At the PBEsol level, distrontium silicate (I4/mmm) shows a formation enthalpy of -2.95 eV/atom. Experimentally, Sr2SiO4 (phase not stated) has a formation enthalpy of -3.4121 eV/atom (298 K). At the r2SCAN level, SrTiSb (I4/mmm) shows a lowest zone-center optical phonon frequency (negative if imaginary) of 79.90 cm⁻¹. At the PET-OMat-S (machine-learned potential) level, ordered Zn2Ga0.5Al0.5 (Pmmm) shows a formation enthalpy of 0.03 eV/atom. At the PBEsol level, Gd3YO (Pm-3m) (at 0.5 GPa) shows a lattice parameter along the a axis of 4.889 Å, a mass density of 8.194 g/cm³, a mean NN distance of 2.647 Å and a mean bond length between the Gd site and its 2 nearest neighbours of 2.445 Å. At the HSE06+D3(BJ) level, BiSeCl (P21/m) shows a lowest zone-center optical phonon frequency (negative if imaginary) of 37.21 cm⁻¹. According to SevenNet-0 (machine-learned potential), CuInAl3GaS8 (R3m) has a formation enthalpy of -0.82 eV/atom. According to WC, ordered Mg0.4Zn0.6Se (I-4m2) (remark: without LO-TO splitting) has a highest Γ-point phonon frequency of 350 cm⁻¹. According to PBEsol, AgCu2 (I4/mcm) has an electronic density of states near the Fermi level (within about 0.2 eV) of 0.300 states/eV per atom, a direction-averaged Drude plasma frequency of 7.622 eV, a Drude plasma frequency for light polarized in the basal plane of 8.022 eV, a c-axis Drude plasma frequency of 6.750 eV, a directionally averaged resistivity–mean free path product of 8.931 10⁻¹⁶ Ω m² and an in-plane ρ_0 × λ (⊥ c) of 8.165 10⁻¹⁶ Ω m². At the r2SCAN level, Ba2SrMg (P4/mmm) shows a mass density of 3.067 g/cm³, a mean NN distance of 3.927 Å, a lattice parameter along the a axis of 4.412 Å, a c lattice constant of 10.75 Å and a mean bond length between the Mg site and its 8 nearest neighbours of 3.765 Å. At the G0W0+BSE level, cubic barium difluoride (biaxially strained by +1.6% in the (110) plane) shows a ground-state direct-exciton binding energy of 1.269 eV, a spectral position of the lowest-energy bright exciton of 8.565 eV and a refractive index at λ = 589 nm from the Bethe–Salpeter equation of 1.571. Experiment gives unstrained BaF2 (Fm-3m) a refractive index of 1.46 (infrared optical material). At the r2SCAN+SOC level, LaCo2B2 (I4/mmm) (at 6 GPa) shows an electronic density of states near the Fermi level (within about 0.2 eV) of 0.398 states/eV per atom. According to MACE-MPA-0 (machine-learned potential), La2Hf2O5Se2 (I4/mmm) has an average volume per atom of 18.9 Å3/atom.